Calculated properties

Task: estimate the DFT (r2SCAN) result for vacancy-mediated migration of palladium in AlCTa₂ (space group P6₃/mmc) (on the Al sublattice, in a pair with one Al vacancy).
Answer: magnetic moment of Pd in the lowest-energy state 0 Bohr magnetons, relaxation volume in the lowest-energy state 1.7 Å³, nearest palladium-tantalum separation in the lowest-energy state 2.87 Å and nearest palladium-aluminum separation in the lowest-energy state 2.95 Å

Task: estimate the DFT (r2SCAN) result for Pd migration by the vacancy mechanism in Ni2Al3 (space group P-3m1) (on Ni's site, paired with a vacancy of Ni).
Answer: m_Pd at the TS 0 Bohr magnetons, relaxation volume at the saddle point 7.8 Å³, shortest Pd-Al interatomic distance at the saddle point 2.46 Å and shortest Pd-Ni interatomic distance at the saddle point 2.73 Å